First-principles data

According to PBEsol+DMFT, NiPtCuAl3 (space group Pmm2) has a largest screened d-shell local moment in the paramagnetic phase of 0.253 μB, a largest instantaneous d-shell magnetic moment of 0.990 μB and a m*/m_band of 1.427.
According to PBEsol+DMFT, Ti2Nb6C4AsP3 (space group Cm, no. 8) has a largest screened d-shell local moment in the paramagnetic phase of 0.076 μB, a largest instantaneous d-shell magnetic moment of 1.689 μB and a m*/m_band of 1.076.